DFT results

Task: estimate the r2SCAN result for a Ba substitutional on Sr in Ca5Sr in C2/m (substitution level 1/6).
Answer: density of states N(E) averaged over approximately E_F ± 0.4 eV 1.111 states/eV per atom

Q: What does rSCAN give for an ultrathin sheet of indium monobromide?
A: The electron affinity χ is 2.59 eV.

Task: estimate the r2SCAN result for an ultrathin sheet of Zn2PBr in R3m (4 ML) (remark: doubtful).
Answer: electron affinity χ 3.84 eV

Task: estimate the LDA+SOC result for a neutral Si-on-Ge antisite (next to 3 Si and 1 Sn) in SnSi2Ge3 in P3m1 (24-atom supercell, referenced to the pure elements) (remark: doubtful: it includes the strain energy of another functional's geometry).
Answer: formation enthalpy 0.13 eV